DFT results

zinc-blende InP (F-43m), Na on In's site, net spin 0 μB at charge 0 and 1 μB at charge -1 by DD-r2SCAN (remark: the spin is unsure) -> mass-weighted displacement ΔQ between the charge states (0/-1) 11.22 amu^½ Å, largest displacement of an atom between the charge states (0/-1) 1.01 Å
amorphous Ga2O3, Ga atom (bonded to 4 O at 1.80 to 1.86 Å), defect-free, quenched sample 7 by r2SCAN with semicore states (remark: such values missed their lab check; a learned potential made the glass) -> quadrupole coupling C_Q of ⁷¹Ga -19.1 MHz
hydroxylated w-ZnO(0001) with a bridging OH coverage of 5.6 nm⁻², Hf atom (bonded to 3 N and C, and to 2 O of the surface) of intact adsorbed HfCp(NMe2)3, adsorbate coverage of 0.92 per nm² by HSE06 ΔSCF on r2SCAN+rVV10 geometries (remark: not checked against measurements; the slab has an unscreened polarization field; partly dissociated, with a bond stretched by over 18%; a bond of the surface opens; less sure for a transition metal in a compound) -> core-level Hf 4f7/2 binding-energy shift (relative to Hf bonded to 3 N and 5 C in gaseous HfCp(NMe2)3) -2.28 eV
aqueous cleavage of the Si-Si bond of SiH(OH)-SiH2 in the ring SiH(OH)(SiH2)5 (a cluster model of amorphous silicon) by HF, plus 3 explicit H2O, etchant conc. 1 M, proceeding associatively by ωB97M-V/SMD//B3LYP-D4 (remark: this method missed its lab check) -> Gibbs energy of the reactant complex relative to the separated reactants (25 °C) 18.8 kJ/mol, Gibbs energy of the first transition state relative to the separated reactants (Si-F forms and 2 H transfers, 25 °C) 54.5 kJ/mol, Gibbs energy of the first intermediate relative to the separated reactants (adduct, 25 °C) 52.3 kJ/mol, Gibbs energy of the second transition state relative to the separated reactants (Si-Si breaks, 25 °C) 76.8 kJ/mol, Gibbs energy of the second intermediate relative to the separated reactants (with the bond broken and a new group on the center, 25 °C) 59.9 kJ/mol, Gibbs energy of the third transition state relative to the separated reactants (2 H transfers, 25 °C) 62.6 kJ/mol
As dangling bond (backed by two Ga and one In) with added OH near the interface of Al2O3 on In0.5Ga0.5As(110), depth 1.0 Å in In0.5Ga0.5As, interface 2 = lower (110) In0.5Ga0.5As face meeting Al2O3 by HISS (remark: one site in one model; one charge is only metastable; a lower structure may be missing; the passivant also bonds to other atoms; the same calculation in HSE06 missed its lab check) -> transition level above valence band of In0.5Ga0.5As (0/-1) 1.51 eV, transition level above valence band of In0.5Ga0.5As (0/-2) 1.47 eV, transition level above valence band of In0.5Ga0.5As (-1/-2) 1.43 eV
beryllium-doped Hf0.5Zr0.5O2, monoclinic P21/c polymorph, 3.12% cation-site substitution, 1.56% of O sites vacant as compensation, εxx = εyy = +2% referred to the polar phase's (111) plane, this phase's own lowest-energy orientation, one SQS realization, Zr16Hf15BeO63 by r2SCAN (remark: not checked against measurements) -> energy relative to the polar Pca21 film -26.4 meV per formula unit
CH3OH* dissociating to CH3O* + H* on Ru(10-15) at 2.4 Me-amd/nm², 1.69 nm² cell, Me-amd: N,N'-dimethylacetamidinate by r2SCAN+rVV10//rev-vdW-DF2 (remark: the same calculation in rev-vdW-DF2 missed its lab check on clean surfaces' barriers; the clean surface's cell may differ in width) -> energy of the transition state less that on the clean surface, both relative to the gas 0.56 eV
4H-silicon carbide, Se on the C site (Se_C), 4H, hexagonal C site, charge state +2 by HSE06 (partly with r2SCAN force constants) + T-matrix (remark: not checked against measurements; the defect's scattering is probably a little low; a charged defect's resonance can depend on the cell's size) -> lowest resonant phonon-scattering frequency (sharp or broad, from the scattering phase shifts) 5.4 THz
disilicon dinitride oxide (Cmc2_1, orthorhombic), F–N complex (F_O–N_O), charge +1, spin 1/2, about Cs symmetry, nucleus: Si with 4 N at 1.70 to 1.74 Å, 1.7 Å from the atom with the most spin, mean of 2 alike by PBEsol on HSE06 geometries (remark: the isotropic part lacks core polarization) -> isotropic ²⁹Si hyperfine coupling a 26.1 MHz, axial ²⁹Si hyperfine coupling b (A∥ = a + 2b) -1.02 MHz
ordered Hf0.5Zr0.5O2 (Pc, monoclinic), F–Sc complex (F_O–Sc_Hf), polar orthorhombic phase, Hf and Zr in alternate (001) planes, charge +1, spin 1/2, on the O site with 2 Hf and 1 Zr at a mean 2.11 Å, about C1 symmetry, nucleus: Hf with 7 O at 2.02 to 2.26 Å, 3.18 Å from the atom with the most spin by PBEsol on HSE06 geometries (remark: a lower, rearranged state exists) -> net spin on the atom (in its Voronoi cell) -0.003 electrons
intermediate of the gas-phase ligand exchange Cu(dmap)2 + SiH2I2 → Cu(dmap)I + SiH2IOCH(CH2N(CH3)2)(CH3), doublet, with both the old and the new bonds; dmap: 1-dimethylamino-2-propoxide by PBE0-D3(BJ)//ωB97X-D3(BJ) (remark: not checked against measurements) -> enthalpy at 298 K relative to the separated reactants -75.1 kJ/mol
wurtzite GaN (P63mc), Sc on Ga's site next to interstitial F, charge 0, spin 1/2, about Cs symmetry, nucleus: Sc with 1 F at 1.94 Å and 4 N at 2.04 to 2.46 Å, part of the defect, 3.12 Å from the atom with the most spin by r2SCAN on HSE06 geometries (remark: transition-metal guests' couplings missed their lab check; this charge is never the stable one) -> isotropic ⁴⁵Sc hyperfine coupling a -9.34 MHz, axial ⁴⁵Sc hyperfine coupling b (A∥ = a + 2b) 0.60 MHz
bixbyite indium oxide (Ia-3, cubic), C–Ga complex (C_O–Ga_In), charge +4, C1 symmetry, further mode above the host's phonon bands: the highest of 5 calculated, largest on an O with 4 In as neighbours by r2SCAN (remark: the defect has a further local mode, which wasn't calculated) -> harmonic wavenumber 1518 cm-1
diffusion of the pair of substitutional Mg and a vacancy on Al sites in bulk CsCl-type IrAl by RPBE (remark: not checked against measurements) -> migration barrier 2.56 eV
alpha-alumina (R-3c, rhombohedral), Cl–Ga complex (Cl_O–Ga_Al), charge +2, spin 1/2, about C1 symmetry, nucleus: Al with 6 O at 1.81 to 2.02 Å, 1.86 Å from the atom with the most spin by DD-PBE0 on HSE06 geometries -> net spin on the atom (in its Voronoi cell) -0.011 electrons
the reaction cyclo[C(CH)CCCHCH]* → CHC(C)CHCHC* on Al-terminated Ni2Al3(10-11) by rev-vdW-DF2 (remark: this method missed its lab check; the saddle has no imaginary mode on a rigid slab; the barrier may be too low, as DFT didn't follow the whole path) -> activation barrier from the adsorbed reactant 1.26 eV